Calculated properties

formula	symmetry	method	result
BaNiGa	P213	r²SCAN	interband part of Im ε(ω) at a photon energy of 3 eV 9.2; interband part of Im ε(ω) at a photon energy of 5 eV 4.4
PdZr6Cl15	Im-3m	r2SCAN+rVV10	interband part of Im ε(ω) at a photon energy of 0.5 eV 1.4; interband part of Im ε(ω) at a photon energy of 0.75 eV 0.76; interband part of Im ε(ω) at a photon energy of 1 eV 0.17; interband part of Im ε(ω) at a photon energy of 1.25 eV 3.2; interband part of Im ε(ω) at a photon energy of 1.5 eV 5.3; interband part of Im ε(ω) at a photon energy of 2 eV 2.2
YTiP2	R-3m	r²SCAN	interband part of Im ε(ω) at a photon energy of 0.5 eV 35; interband part of Im ε(ω) at a photon energy of 0.75 eV 14; interband part of Im ε(ω) at a photon energy of 1 eV 12; interband part of Im ε(ω) at a photon energy of 1.25 eV 11; interband part of Im ε(ω) at a photon energy of 1.5 eV 11; interband part of Im ε(ω) at a photon energy of 2 eV 12
ZnNb6Te8	P-3	r²SCAN	interband part of Im ε(ω) at a photon energy of 3 eV 14; interband part of Im ε(ω) at a photon energy of 5 eV 12
CaCuP	P-6m2	r²SCAN	interband part of Im ε(ω) at a photon energy of 3 eV 9.6; interband part of Im ε(ω) at a photon energy of 5 eV 8.7
ZnGaCr4S8	F-43m	r²SCAN	interband part of Im ε(ω) at a photon energy of 3 eV 6.1; interband part of Im ε(ω) at a photon energy of 5 eV 9.2
CoPd6Au	P4/mmm	r²SCAN	interband part of Im ε(ω) at a photon energy of 3 eV 10; interband part of Im ε(ω) at a photon energy of 5 eV 5.0
Tb2ReC2	Pnma	r²SCAN	interband part of Im ε(ω) at a photon energy of 0.5 eV 27; interband part of Im ε(ω) at a photon energy of 0.75 eV 22; interband part of Im ε(ω) at a photon energy of 1 eV 17; interband part of Im ε(ω) at a photon energy of 1.25 eV 16; interband part of Im ε(ω) at a photon energy of 1.5 eV 18; interband part of Im ε(ω) at a photon energy of 2 eV 14
Cu4AuGa2	Immm	r²SCAN	interband part of Im ε(ω) at a photon energy of 3 eV 8.4; interband part of Im ε(ω) at a photon energy of 5 eV 6.4
AuGa2Te4	P-42m	r2SCAN+rVV10	interband part of Im ε(ω) at a photon energy of 3 eV 7.9; interband part of Im ε(ω) at a photon energy of 5 eV 9.0
V4Ru5Ir	C2/m	r²SCAN	interband part of Im ε(ω) at a photon energy of 0.5 eV 72; interband part of Im ε(ω) at a photon energy of 0.75 eV 61; interband part of Im ε(ω) at a photon energy of 1 eV 50; interband part of Im ε(ω) at a photon energy of 1.25 eV 55; interband part of Im ε(ω) at a photon energy of 1.5 eV 56; interband part of Im ε(ω) at a photon energy of 2 eV 52
CaMg3Bi3	R-3	r2SCAN+rVV10	interband part of Im ε(ω) at a photon energy of 3 eV 16; interband part of Im ε(ω) at a photon energy of 5 eV 8.7
Ti2Cu4Zn	Immm	r²SCAN	interband part of Im ε(ω) at a photon energy of 0.5 eV 67; interband part of Im ε(ω) at a photon energy of 0.75 eV 55; interband part of Im ε(ω) at a photon energy of 1 eV 50; interband part of Im ε(ω) at a photon energy of 1.25 eV 36; interband part of Im ε(ω) at a photon energy of 1.5 eV 31; interband part of Im ε(ω) at a photon energy of 2 eV 21
TiCuZnGa	Pmmm	r²SCAN	interband part of Im ε(ω) at a photon energy of 0.5 eV 92; interband part of Im ε(ω) at a photon energy of 0.75 eV 44; interband part of Im ε(ω) at a photon energy of 1 eV 29; interband part of Im ε(ω) at a photon energy of 1.25 eV 20; interband part of Im ε(ω) at a photon energy of 1.5 eV 16; interband part of Im ε(ω) at a photon energy of 2 eV 12
La2Ni3ZnSi4	P-4m2	r²SCAN	interband part of Im ε(ω) at a photon energy of 3 eV 13; interband part of Im ε(ω) at a photon energy of 5 eV 12
W5NiIr6	Immm	r²SCAN	interband part of Im ε(ω) at a photon energy of 3 eV 26; interband part of Im ε(ω) at a photon energy of 5 eV 14